Simulation summary

At the r2SCAN level, Y3PdAl3Sn2 in P-62m shows a computed electronic band gap of 0.00 eV.

According to r2SCAN, the 99Ru Mössbauer resonance in Nb$_2$Ru$_5$AlSi$_2$ in P4/mbm has an average isomer shift relative to Ru metal of -0.30 mm/s.